Computed values

Mg2SrN2 (#164), lanthanum-on-strontium substitution, in the growth limit that most favours this defect
functional: r2SCAN with HSE06 band edges
remark: further charges may be stable
E_form (EF at midgap): 0.08 eV

(100)-oriented NiC6N2H4Br2 surface (#26), top layer a half-occupied layer of Br, then NiC6N2H4, from the bulk band edges
functional: DFT-HSE06
EA: 4.3 eV

MoSrO4 (#14), chlorine-on-oxygen substitution, Wyckoff position 4e at (0.34, 0.6, 0.01)
functional: r2SCAN with HSE06 band edges
remark: further charges may be stable
0–0 transition energy for hole capture starting from charge state 0: 3.95 eV
lattice reorganization energy λ (h⁺ capture, initial q = 0): 1.01 eV
mean phonon energy ħω for hole capture at q = 0: 74 meV
lower limit on the Huang–Rhys factor for hole capture by a center of charge 0: 13.8
classical barrier ΔEb for non-radiative hole capture in the 0 charge state: 2.12 eV
photoluminescence peak energy for radiative recombination of a valence-band hole with the defect in charge state 0: 2.93 eV

SnAu3P7 (#11)
functional: DFT-r2SCAN
E_above_hull: 0.0 meV per atom
atomization energy per atom: 3.52 eV/atom
calculated density: 7.19 g cm⁻³
formation enthalpy with spin-orbit coupling: -0.149 eV/atom

zincblende BeS, hydrogen in an interstitial position, in the growth limit that most favours this defect
functional: r2SCAN with HSE06 band edges
E_form (EF at midgap): 2.66 eV

bixbyite In2O3 (#206), defect pair of a carbon-on-oxygen substitution and a zirconium-on-indium substitution
functional: DFT-r2SCAN
remark: C_O–Zr_In(+7) may not be converged; the host may rearrange around C_O–Zr_In(+5); C_O–Zr_In(+5) may not be converged
(+7/+5) CTL above the VBM: 0.07 eV

Ge0.875Cu0.125Se (#62), random-alloy phase
functional: r2SCAN+rVV10
remark: The cell didn't keep the structure that is given, since its atoms moved up to 0.9 Å from their sites, so its values are those of a distorted form
average volume per atom: 23 Å3/atom

(100)-oriented In2Sr6N surface (#225), top layer Sr, then 2 In
functional: DFT-r2SCAN
workfunction: 2.6 eV

monoclinic HfO2, defect pair of a scandium-on-hafnium substitution and fluorine in an interstitial position
functional: DFT-r2SCAN
remark: Sc_Hf–F_i(0) can rearrange into a lower defect; the host may rearrange around Sc_Hf–F_i(0); the host may rearrange around Sc_Hf–F_i(-1); Sc_Hf–F_i can rearrange into a lower defect
(0/-1) CTL above the VBM: 0.25 eV

(010)-oriented MnNaF4 surface (#14), top layer F, then F, from the bulk band edges
functional: DFT-HSE06
EA: 4.4 eV

YCu4In (F-43m), (110) surface, ending in half a plane of Cu over YCu2In
functional: DFT-r2SCAN
specific surface energy: 1.6 J m-2

bcc Cr, Ti at infinite dilution
functional: DFT-r2SCAN
remark: it replaces Cr
heat of solution with respect to the pure elemental solute: 0.64 eV
ΔH_sol at saturation: 0.64 eV
volume change of the host lattice: 3.9 Å³ per solute atom
impurity moment μ_imp: 0.7 Bohr magnetons

(110)-oriented IrBiBa2O6 surface (#2), top layer 2 O, then BiIr, from the bulk band edges
functional: DFT-HSE06
E_vac − E_VBM: 5.7 eV

ilmenite-type SnCaO3, calcium vacancy
functional: r2SCAN with HSE06 band edges
(+2/+1) CTL above the VBM: 0.85 eV
(+2/+1) CTL below the CBM: 3.94 eV
(-1/-2) CTL above the VBM: 1.86 eV
(-1/-2) CTL below the CBM: 2.93 eV

(001)-oriented CoBF5 surface (#15), top layer a half-occupied layer of Co, then F, from the bulk band edges
functional: r2SCAN+U
EA: 4.2 eV

(100)-oriented MnTb3B7 surface (#63), top layer MnTb3B7, then MnTb3B7
functional: DFT-r2SCAN
remark: 4f moments left out
μ_loc (topmost Mn atoms): 2.97 Bohr magnetons